Simulation summary

* a free-standing (-111) film of 4 cation layers cut from monoclinic (P21/c) HfO2, bare: r²SCAN+rVV10 (remark: not checked against measurements) mean bond distance from surface O to its 2 nearest-neighbor cations 1.97 Å, mean QTAIM charge of surface O with 2 nearest-neighbour cations -1.21 e, mean bond distance from surface O to its 3 nearest-neighbor cations 2.13 Å, mean QTAIM charge of surface O with 3 nearest-neighbour cations -1.33 e, mean bond distance from surface O to its 4 nearest-neighbor cations 2.18 Å, mean QTAIM charge of surface O with 4 nearest-neighbour cations -1.36 e
* trigonal Al3Ni2 (P-3m1, trigonal), nickel-site vacancy: PBEsol + transition-state theory with r²SCAN vibrations (remark: the same calculation in r2SCAN missed its lab check on diffusion in compounds) log10(D_defect,c / cm² s⁻¹) at 300 °C -23.7
* Ir(111) with one fcc-bound O atom per four top-layer Ir atoms (2×2 periodicity), surface Ir atom (bonded to H and 9 Ir; 1.2 Å below the adsorbate-free surface's top heavy atom) beside reacted SiH4 (split into SiH2 (on Ir and O) and 2 × H (on Ir)), adsorbed at a surface density of 0.98 × 10¹⁴ per cm²: r²SCAN+rVV10 (remark: other products may be lower) bond distance R(Ir–H) 1.85 Å, minimum Ir–Ir bond length 2.67 Å, Ir-Ir bond length (max) 2.78 Å
* SiCl2CH3 adsorbed on Ru(0001): rev-vdW-DF2 d_min(Si–Ru), adsorbate Si to surface Ru 2.30 Å, d_min(Cl–Ru), adsorbate Cl to surface Ru 2.52 Å, C-H bond length of the adsorbed species 1.10 Å, C-Si bond length of the adsorbed species 1.87 Å, Si-Cl bond length of the adsorbed species 2.22 Å
* Cr(CO)6 adsorbed on the α-cristobalite SiO2 (101) surface with 2.4 OSiMe3 nm⁻² and 2.4 OH nm⁻², adsorbed as the whole molecule, 0.61 per square nanometre: RPBE-D3//r²SCAN+rVV10 (remark: not checked against measurements; one of several forms of this termination) adsorption energy, negative when adsorption is favourable -0.48 eV
* Si_C defect near the polar-face SiO2/4H-SiC interface, 3.0 Å into 4H-SiC from interface 2 (C face, (000-1), 4H-SiC/SiO2), site bonded to 4 Si: hybrid DFT (HSE06) (remark: one site in one model; one charge is only metastable; this method missed its lab check) defect level (0/-2) above E_V of a-SiO2 5.69 eV, (0/-2) charge transition level below the CBM of amorphous SiO2 1.78 eV
* clean W(110), C atom (in C6H18N3Ti; bonded to 3 H and N; one of 6 alike) of the adsorbed product of the step Ti(NMe2)4 → Ti(NMe2)3* + NMe2*, adsorbed at a surface density of 0.88 × 10¹⁴ per cm²: r²SCAN+rVV10 (remark: the product may have lower forms) shortest C–H bond length 1.09 Å, longest C–H bond length 1.10 Å, bond distance R(C–N) 1.48 Å, height relative to the topmost heavy atom of the surface before adsorption 3.1 Å
* orthorhombic TiSi (Pnma, orthorhombic), oxygen trapped by the silicon vacancy, oxygen absorbed from gaseous O2 at a site bordered by 5 Ti, counting the cost of creating the vacancy by moving one Si to its elemental phase: DFT (r2SCAN) (remark: not checked against measurements) solution energy without ZPE correction -1.70 eV, heat of solution with zero-point correction -1.68 eV